Simulation summary

| formula | method | remark | result |
|---|---|---|---|
| amorphous As42S58 | r2SCAN+rVV10 | a learned potential made the glass; this method failed its lab check; its conductivities tend to be low | Allen–Feldman thermal conductivity κ$_{AF}$ at T = 100 K 0.146 W/m·K; Allen–Feldman thermal conductivity κ$_{AF}$ at T = 150 K 0.164 W/m·K; Allen–Feldman thermal conductivity κ$_{AF}$ at T = 200 K 0.173 W/m·K; Allen–Feldman thermal conductivity κ$_{AF}$ at T = 250 K 0.178 W/m·K; Allen–Feldman thermal conductivity κ$_{AF}$ at T = 400 K 0.185 W/m·K; Allen–Feldman thermal conductivity κ$_{AF}$ at T = 500 K 0.187 W/m·K |
| a-SiBN:H (52 at.% Si, 7 at.% B, 23 at.% N and 18 at.% H, 2.011 g/cm3) | r2SCAN+rVV10 | a learned potential made the glass; this method failed its lab check; its conductivities tend to be low | Allen–Feldman thermal conductivity κ$_{AF}$ at T = 100 K 0.332 W/m·K; Allen–Feldman thermal conductivity κ$_{AF}$ at T = 150 K 0.453 W/m·K; Allen–Feldman thermal conductivity κ$_{AF}$ at T = 200 K 0.527 W/m·K; Allen–Feldman thermal conductivity κ$_{AF}$ at T = 250 K 0.575 W/m·K; Allen–Feldman thermal conductivity κ$_{AF}$ at T = 400 K 0.645 W/m·K; Allen–Feldman thermal conductivity κ$_{AF}$ at T = 500 K 0.665 W/m·K |
| amorphous silicon-sulfur (33 at.% Si and 67 at.% S) | r2SCAN+rVV10 | a learned potential made the glass; this method failed its lab check; its conductivities tend to be low | Allen–Feldman thermal conductivity κ$_{AF}$ at T = 100 K 0.163 W/m·K; Allen–Feldman thermal conductivity κ$_{AF}$ at T = 150 K 0.194 W/m·K; Allen–Feldman thermal conductivity κ$_{AF}$ at T = 200 K 0.213 W/m·K; Allen–Feldman thermal conductivity κ$_{AF}$ at T = 250 K 0.227 W/m·K; Allen–Feldman thermal conductivity κ$_{AF}$ at T = 400 K 0.247 W/m·K; Allen–Feldman thermal conductivity κ$_{AF}$ at T = 500 K 0.253 W/m·K |
| amorphous Ge89Ti11 oxide | r2SCAN+rVV10 | a learned potential made the glass; this method failed its lab check; its conductivities tend to be low | Allen–Feldman thermal conductivity κ$_{AF}$ at T = 100 K 0.364 W/m·K; Allen–Feldman thermal conductivity κ$_{AF}$ at T = 150 K 0.459 W/m·K; Allen–Feldman thermal conductivity κ$_{AF}$ at T = 200 K 0.516 W/m·K; Allen–Feldman thermal conductivity κ$_{AF}$ at T = 250 K 0.555 W/m·K; Allen–Feldman thermal conductivity κ$_{AF}$ at T = 400 K 0.622 W/m·K; Allen–Feldman thermal conductivity κ$_{AF}$ at T = 500 K 0.645 W/m·K |
| amorphous Si67La33 oxynitride with 55% N | r2SCAN+rVV10 | a learned potential made the glass; this method failed its lab check; its conductivities tend to be low | Allen–Feldman thermal conductivity κ$_{AF}$ at T = 100 K 0.342 W/m·K; Allen–Feldman thermal conductivity κ$_{AF}$ at T = 150 K 0.487 W/m·K; Allen–Feldman thermal conductivity κ$_{AF}$ at T = 200 K 0.596 W/m·K; Allen–Feldman thermal conductivity κ$_{AF}$ at T = 250 K 0.676 W/m·K; Allen–Feldman thermal conductivity κ$_{AF}$ at T = 400 K 0.818 W/m·K; Allen–Feldman thermal conductivity κ$_{AF}$ at T = 500 K 0.868 W/m·K |
| a-Hf$_{29.1}$Ta$_{3.6}$O$_{67.3}$ | r2SCAN+rVV10 | a learned potential made the glass; this method failed its lab check; its conductivities tend to be low | Allen–Feldman thermal conductivity κ$_{AF}$ at T = 100 K 0.410 W/m·K; Allen–Feldman thermal conductivity κ$_{AF}$ at T = 150 K 0.568 W/m·K; Allen–Feldman thermal conductivity κ$_{AF}$ at T = 200 K 0.690 W/m·K; Allen–Feldman thermal conductivity κ$_{AF}$ at T = 250 K 0.781 W/m·K; Allen–Feldman thermal conductivity κ$_{AF}$ at T = 400 K 0.930 W/m·K; Allen–Feldman thermal conductivity κ$_{AF}$ at T = 500 K 0.976 W/m·K |
| a-Si$_{19.9}$Ti$_{5.9}$P$_{4.6}$Zr$_{2.3}$O$_{67.4}$ | r2SCAN+rVV10 | a learned potential made the glass; this method failed its lab check; its conductivities tend to be low | Allen–Feldman thermal conductivity κ$_{AF}$ at T = 600 K 0.958 W/m·K |
| a-Hf$_{17}$W$_{11.3}$La$_{1.5}$O$_{70.2}$ | r2SCAN+rVV10 | a learned potential made the glass; this method failed its lab check; its conductivities tend to be low | Allen–Feldman thermal conductivity κ$_{AF}$ at T = 100 K 0.317 W/m·K; Allen–Feldman thermal conductivity κ$_{AF}$ at T = 150 K 0.414 W/m·K; Allen–Feldman thermal conductivity κ$_{AF}$ at T = 200 K 0.485 W/m·K; Allen–Feldman thermal conductivity κ$_{AF}$ at T = 250 K 0.539 W/m·K; Allen–Feldman thermal conductivity κ$_{AF}$ at T = 400 K 0.633 W/m·K; Allen–Feldman thermal conductivity κ$_{AF}$ at T = 500 K 0.665 W/m·K |
| a-Si$_{26.1}$Al$_{8.7}$O$_{65.2}$ | r2SCAN+rVV10 | a learned potential made the glass; this method failed its lab check; its conductivities tend to be low | Allen–Feldman thermal conductivity κ$_{AF}$ at T = 600 K 1.12 W/m·K |
| a-Zr$_{19.2}$Al$_{17}$O$_{63.8}$ | r2SCAN+rVV10 | a learned potential made the glass; this method failed its lab check; its conductivities tend to be low | Allen–Feldman thermal conductivity κ$_{AF}$ at T = 100 K 0.477 W/m·K; Allen–Feldman thermal conductivity κ$_{AF}$ at T = 150 K 0.712 W/m·K; Allen–Feldman thermal conductivity κ$_{AF}$ at T = 200 K 0.889 W/m·K; Allen–Feldman thermal conductivity κ$_{AF}$ at T = 250 K 1.02 W/m·K; Allen–Feldman thermal conductivity κ$_{AF}$ at T = 400 K 1.23 W/m·K; Allen–Feldman thermal conductivity κ$_{AF}$ at T = 500 K 1.30 W/m·K |
| a-SiC:H (22 at.% Si, 67 at.% C and 11 at.% H, 2.117 g/cm3) | r2SCAN+rVV10 | a learned potential made the glass; this method failed its lab check; its conductivities tend to be low | Allen–Feldman thermal conductivity κ$_{AF}$ at T = 100 K 0.389 W/m·K; Allen–Feldman thermal conductivity κ$_{AF}$ at T = 150 K 0.604 W/m·K; Allen–Feldman thermal conductivity κ$_{AF}$ at T = 200 K 0.767 W/m·K; Allen–Feldman thermal conductivity κ$_{AF}$ at T = 250 K 0.886 W/m·K; Allen–Feldman thermal conductivity κ$_{AF}$ at T = 400 K 1.09 W/m·K; Allen–Feldman thermal conductivity κ$_{AF}$ at T = 500 K 1.16 W/m·K |
| a-Si$_{24.5}$Sr$_{13.2}$O$_{62.3}$ | r2SCAN+rVV10 | a learned potential made the glass; this method failed its lab check; its conductivities tend to be low | Allen–Feldman thermal conductivity κ$_{AF}$ at T = 100 K 0.364 W/m·K; Allen–Feldman thermal conductivity κ$_{AF}$ at T = 150 K 0.469 W/m·K; Allen–Feldman thermal conductivity κ$_{AF}$ at T = 200 K 0.540 W/m·K; Allen–Feldman thermal conductivity κ$_{AF}$ at T = 250 K 0.591 W/m·K; Allen–Feldman thermal conductivity κ$_{AF}$ at T = 400 K 0.685 W/m·K; Allen–Feldman thermal conductivity κ$_{AF}$ at T = 500 K 0.720 W/m·K |